DFT results

HSE06@PBE run on Ta₂LaTlO₇ (space group P4/mmm) finished: computed bandgap energy = 3.81 eV
PET-OMat-S (machine-learned potential) run on SnAl₄Cu₄Pd (space group Cm), +1.5% equibiaxial strain in (001) finished: strain energy E_s = 3.413 meV/atom, half-trace of the in-plane stress tensor (compression negative) = 2.335 GPa
LDA run on WHfO₅ (space group Pmn2₁), -0.5% equibiaxial strain in (010) finished: mean atomic volume = 13.7 A^3/atom
LDA run on orthorhombic magnesium germanium nitride, +3% equibiaxial strain in (100) finished: mean atomic volume = 11.9 A^3/atom
MS2 run on Y2InGaO6 (space group P-6m2) finished: computed minimum direct band gap = 2.899 eV
LDA run on CsCl-type AgSc finished: DOS within ~0.2 eV of E_F = 0.847 states/eV per atom, mean Fermi speed = 4.397 10⁵ m/s
vdW-DF-cx run on IrNi3SiGe3 (space group Pm) finished: DOS within ~0.2 eV of E_F = 0.310 states/eV per atom
GGA-PBE run on Mo₃VZr₂ (space group P6₃/mmc) finished: mean atomic volume = 17.9 A^3/atom
PET-OMat-S (machine-learned potential) run on WGa₃In₃O₁₂ (space group R3), +2% equibiaxial strain in (0001) finished: mean atomic volume = 12.1 A^3/atom
GGA-PBE run on InGaPSb (space group Pmm2), under biaxial strain of +2% in the (001) plane, other dimensions fixed (remark: without LO-TO splitting) finished: highest phonon wavenumber at q = 0 (without LO–TO splitting) = 274 1/cm
LDA run on rutile hafnium oxide, -0.8% equibiaxial strain in (001) finished: directionally averaged hole effective mass (harmonic mean) = 1.851 m0, strain energy E_s = 2.267 meV/atom, half-trace of the in-plane stress tensor (compression negative) = -3.235 GPa
GGA-PBE run on Mg4As2O9 (space group P-3), at 6 GPa finished: mean atomic volume = 9.8 A^3/atom